Q: What does optB88-vdW//rev-vdW-DF2 give for the reaction SiCl2I* → SiClI* + Cl* on Si-terminated TaSi2(10-12) (remark: not checked against measurements)?
A: The ΔE_rxn (species adsorbed separately) is -0.07 eV.

Task: estimate the r²SCAN+rVV10 result for the H2Se/TiN(100) adsorption system with a bare substrate (associative (non-dissociative) adsorption at 0.86 nm⁻²) (remark: the program warned about an electronic state).
Answer: E_def,surf 0.04 eV, adsorbate preparation energy 0.00 eV, adsorbate-surface interaction energy relative to the deformed fragments -0.61 eV, nonlocal dispersion contribution to the adsorption energy -0.20 eV, zero-point vibrational energy difference upon adsorption 0.04 eV and highest harmonic vibrational frequency of the adsorbate 2352 cm⁻¹

Task: estimate the a mean-field microkinetic model on rev-vdW-DF2 (worse than guessing on published processes) result for thermal ALD of RuAl on Al-terminated RuAl(100) from Ru(C6H6)(chd), then AlH(CH3)2 (doses: 10 Pa for 2 s then 100 Pa for 10 s, with 5 s purges, chd: 1,3-cyclohexadiene) (remark: this model missed its lab check; growth from the precursor alone may be false; the model has no sink for the precursor's carbon, so any that stays limits growth; the cycles deposit an excess of the co-reactant's metal, off the film's composition, with solid C favoured; the co-reactant alone keeps depositing its own metal).
Answer: net Al deposition per ALD cycle at 400 °C 1900 atoms/nm² and net Ru deposition per ALD cycle at 400 °C 0.65 atoms/nm²

Q: What does r2SCAN give for AsGa (F-43m) ((111)[11-2] shear superimposed on a constant hydrostatic tensile stress of 2 GPa, other stress components relaxed, stress and strain relative to the hydrostatic state)?
A: The change in volume when sheared to 42% strain is -4.1 %, the change in volume when sheared to 45.5% strain is -5.0 %, the change in volume when sheared to 49% strain is -6.0 % and the change in volume when sheared to 52.5% strain is -7.0 %.